Computed values

crystal & system & theory & shortest bond from adsorbate C to surface Ir [Å] & C-C bond length within the adsorbate [Å] & C-H bond length within the adsorbate [Å] \\
\hline
CHC adsorbed on Ir(211) precovered with 5.5 O per nm² & 1.09 nm² cell & rev-vdW-DF2 & 2.02 & 1.44 & 1.10 \\